Calculated properties

AlP3, (10-11) film, about 10 Å thick by HSE06 => calculated band gap 1.18 eV
InAlTe3 (#9), (0 1 0) surface, d_slab = 12.9 Å by HSE06 => mean distance to the nearest neighbour 2.609 Å, distance between the film's outermost nuclei 11.57 Å, shortest distance between two atoms 2.511 Å
Ba4As2ClI (#10), S substituting for Cl, site fraction 1/4 by GAM (remark: doubtful: it includes the strain energy of another functional's geometry) => substitution energy 1.42 eV
ScNi3Ga2 (#194) by GGA-PBEsol => density of states within about 0.4 eV of the Fermi level 0.505 states/eV per atom, shear modulus (Hill average) 69.77 GPa, Young's modulus (Hill average) 181.2 GPa, elastic constant C11 269.3 GPa, elastic constant C12 122.9 GPa, elastic constant C13 92.54 GPa